Calculated properties

Q: What does LAK on r2SCAN geometries give for a Ga atom (bonded to 5 O at 1.84 to 2.06 Å) in amorphous In-Ga-Zn oxide (In:Ga:Zn = 1:2:1) (defect-free, quenched sample 7) (remark: such values missed their lab check; a learned potential made the glass)?
A: The quadrupole coupling C_Q of ⁷¹Ga is -14.0 MHz.

Q: What does PBEsol + non-self-consistent spin-orbit coupling on rescaled r2SCAN geometries give for an unsupported 1.09-nm-thick nanosheet with (112) faces, made of NbP (I4_1md) (10 atomic layers thick, different top and bottom surfaces, ordered adsorption of H (3.4 atoms/nm²) on the Nb-terminated top only, conduction along [11-1] at 300 K) (remark: not checked against measurements; functionals differ widely on its moments)?
A: The ballistic conductance per width is 2.49 G₀/nm, the ballistic conductance per cross-sectional area is 0.178 ×10¹⁵ S/m², the ratio to the bulk's ballistic conductance per area is 5.04, the ratio to the bulk's conductivity (at the same constant relaxation time) is 3.07 and the ratio to the clean film's ballistic conductance (along the same crystal direction) is 1.07.

Q: What does DD-r2SCAN give for the N_i defect in bixbyite In2O3 (total magnetization (μB): 1 for q = +2, 2 for q = +1) (remark: from an extrapolated curve; such values missed their lab check)?
A: The relaxation energy (charge +2, from the geometry of charge +1) is 2.81 eV and the relaxation energy (charge +1, from the geometry of charge +2) is 3.58 eV.

Task: estimate the ωB97X-D3(BJ) result for the transition state of the gas-phase abstraction Al(CH3CH(CH3)O)(CH3)2 + Br → Al(CH3CH(CH3)O)(CH2)(CH3) + HBr (via the spin-doublet route).
Answer: magnitude of the imaginary frequency 158 cm-1, Al-Br distance (additional bond between the two reactants) 2.95 Å, Al-Br Mayer bond order (additional bond between the two reactants) 0.22, total Hirshfeld charge on the first reactant's atoms -0.02 e and net spin population on the first reactant's atoms 0.93

Q: What does binary-encounter-Bethe (BEB) theory on G0W0 levels//ωB97X-D3(BJ) give for gaseous La(OH)(OEt)2 (name: diethoxo(hydroxo)lanthanum) (remark: not checked against measurements)?
A: The total electron-impact ionization cross section at 10 eV is 0.226 Å², the total electron-impact ionization cross section at 12 eV is 1.37 Å², the total electron-impact ionization cross section at 15 eV is 3.91 Å², the total electron-impact ionization cross section at 20 eV is 9.03 Å², the total electron-impact ionization cross section at 30 eV is 16.3 Å² and the total electron-impact ionization cross section at 50 eV is 22.7 Å².

Task: estimate the harmonic transition-state theory on optB88-vdW//rev-vdW-DF2 result for the reaction Ir(C2H4)2(acac)* → Ir(CH3C(O)CC(CH3)O)(C2H4)2* + H* on Ir(111) precovered with 5.6 CO per nm² (1.61 nm² cell, acac: acetylacetonate) (remark: the same calculation in rev-vdW-DF2 missed its lab check on clean surfaces' barriers; the barrier may be too high, as the path starts above the reactants' lowest state; may be too fast, as any rise to the separated fragments isn't counted).
Answer: log10 of the forward rate constant in s⁻¹ (200 °C) 1.8, log10 of the forward rate constant in s⁻¹ (300 °C) 3.7, log10 of the forward rate constant in s⁻¹ (400 °C) 5.0 and log10 of the reaction probability per collision from the gas (300 °C, if the layer doesn't block it) -2.2

Task: estimate the transition-state theory with Eckart tunneling on PW6B95-D3(BJ)//ωB97X-D3(BJ) result for the gas-phase protolysis Ir(cod)Cp + N2H4 → Ir(NH2NH)(cod) + CpH (cod: 1,5-cyclooctadiene) (remark: the same calculation in ωB97M-V missed its lab check on rates).
Answer: log10 of the rate constant in cm³ molecule⁻¹ s⁻¹ (100 °C, high-pressure limit) -34.0, log10 of the rate constant in cm³ molecule⁻¹ s⁻¹ (200 °C, high-pressure limit) -29.9, log10 of the rate constant in cm³ molecule⁻¹ s⁻¹ (300 °C, high-pressure limit) -27.3 and log10 of the rate constant in cm³ molecule⁻¹ s⁻¹ (400 °C, high-pressure limit) -25.4

Task: estimate the PBEsol ΔSCF on r2SCAN+rVV10 geometries result for an O atom (in CH3O; bonded to C, and to 2 Zr of the surface) of reacted MeOH (split into CH3O (on Zr) and H (on O)) on clean (001) face of ZrO2 in the monoclinic phase (adsorbed at a surface density of 0.93 × 10¹⁴ per cm²) (remark: not checked against measurements; the surface is metastable, as it has a lower form; other products may be lower).
Answer: core-level O 1s binding-energy shift (relative to O bonded to H and C in gaseous MeOH) -2.10 eV

Task: estimate the DD-PBE0 on HSE06 geometries result for the Ta_Ti defect in rutile TiO2 (P4_2/mnm) (charge 0, spin 1/2, about C2v symmetry, nucleus: Ti with 6 O at 1.92 to 2.00 Å, 3.56 Å from the atom with the most spin, mean of 2 alike) (remark: the defect's images may have set the spin's place).
Answer: net spin on the atom (in its Voronoi cell) 0.021 electrons

Q: What does BEEF-vdW on rev-vdW-DF2 geometries give for an ordered monolayer of the carboxylic acid C12H22O2 (R-COOH → RCOO* + H*, R = undec-10-enyl, H* on a surface anion) on unmodified HfO2(001) in the monoclinic phase (coverage 3.79 molecules nm⁻², 1 per surface cell) (remark: not checked against measurements; the surface may rebuild to a lower form; includes a rearrangement of the surface)?
A: The reaction energy per molecule (from the uncoated surface and the gas, negative if favourable) is -2.39 eV.

Q: What does ωB97M-V//r2SCAN+rVV10 give for the reaction CBr4(g) → CBr3* + Br* (dissociative adsorption; CBr3 goes to the P atom and Br to the In atom) at two bonded surface atoms (bare In and bare P) on clean (110) surface of InP (lateral cell area of 1.47 nm²) (remark: not checked against measurements)?
A: The adsorption energy before reaction (negative if bound) is -0.51 eV and the reaction energy (from the separated reactants to the product) is -2.77 eV.

Task: estimate the PBEsol ΔSCF on r2SCAN+rVV10 geometries result for a surface O atom (bonded to 2 Ta; 2.0 Å below the adsorbate-free surface's top heavy atom) beside the adsorbed product of the step O-H* + O-AlEt2* → (O)2AlEt* + C2H6 (earlier: AlEt3 monomer binds at O-H and loses Et as C2H6) on amorphous Ta2O5 with 4.7 OH per nm² (coverage 0.79 per nm²) (remark: its lab check passed, but had no case like this; one small patch, and a learned potential made the glass; the surface is metastable, as it has a lower form; the product may have lower forms).
Answer: core-level O 1s binding energy (from the vacuum level of the adsorbate-free surface, calibrated to one measured line) 535.02 eV and core-level O 1s binding-energy shift (relative to the substrate's own line) -0.32 eV

Q: What does r2SCAN+rVV10 give for a single adatom of Mo on Al(111) with one quarter of its top-layer sites taken by Ag (remark: this method missed its lab check on metal adatoms; functionals disagree on its spin; the added element's arrangement is assumed; one such structure, met by chance)?
A: The adsorption energy from the free atom, once it has entered or rearranged the surface is -5.652 eV.

Task: estimate the G0W0@ωB97X-D3(BJ)//ωB97X-D3(BJ) result for gaseous BaH2 (name: barium dihydride).
Answer: binding energy of occupied level 1 (counted from the highest, with levels of like energy grouped) 7.1 eV

Task: estimate the DFT (PBEsol) result for antipolar orthorhombic (Pbca) HfO2 with Si on 3.12% of the cation sites and Ti on 3.12% of the cation sites (stress-free, one quasi-random Hf30SiTiO64 cell) (remark: not checked against measurements).
Answer: shortest edge of the pseudocubic cell 4.972 Å, middle edge of the pseudocubic cell 5.037 Å and longest edge of the pseudocubic cell 5.192 Å

Task: estimate the PBEsol ΔSCF on r2SCAN geometries result for the (Nb_W + H_i) complex in 2H-WS2 (P6_3/mmc) (2H polytype, at the measured lattice, charge 0, atom: Nb with 1 H at 1.90 Å and 6 S at 2.43 to 2.47 Å, part of the defect) (remark: such values missed their lab check, which had only other elements).
Answer: core-level Nb 3d binding-energy shift (relative to Nb on W's site at charge -1) 0.77 eV